## reaction Ru(CH3C(CH)CHC(CH2)CH3)(dmpd)* → Ru(dmpd)* + CH3C(CH)CHC(CH2)CH3* on Ru(0001), dmpd: 2,4-dimethylpentadienyl
rev-vdW-DF2 results
remark: this method missed its lab check
ETS − EIS, with the adsorbed reactant as initial state: 0.51 eV

## SiF3CH3* dissociation into CH3* and SiF3* on Mo(110)
rev-vdW-DF2 results
remark: this method missed its lab check; the saddle is mainly another motion than the bond's breaking
ETS − EIS, with the adsorbed reactant as initial state: 0.43 eV
transition-state energy relative to the gas-phase reactant: 0.11 eV